DFT results

Task: estimate the MS1 result for V3Si2 (#127).
Answer: density of states within about 0.2 eV of the Fermi level 0.725 states/eV per atom

Task: estimate the HSE06 result for a (010) film of Ca2PtP (film thickness ~9 Å, plane indexed on the ordered lattice).
Answer: calculated band gap 0.00 eV